Computed values

When an In atom (neighbours O at 2.06, 2.08, 2.14, 2.19 and 2.23 Å; nearest metal Zn at 3.06 Å; 5.03 Å from the defect) at interstitial H (charge 0; as H on metal; nearest metals Zn at 1.7 Å, Zn at 1.7 Å, Zn at 2.6 Å, Zn at 2.7 Å and Zn at 3.0 Å) in InGaZnO4 quenched into the amorphous state at 270 K ps⁻¹ is calculated with r²SCAN (remark: a learned potential made the glass; this form is never the stable one in HSE06), the net s spin on the atom (in its PAW sphere) is -0.001 electrons, the net p spin on the atom (in its PAW sphere) is 0.000 electrons and the net d spin on the atom (in its PAW sphere) is 0.001 electrons.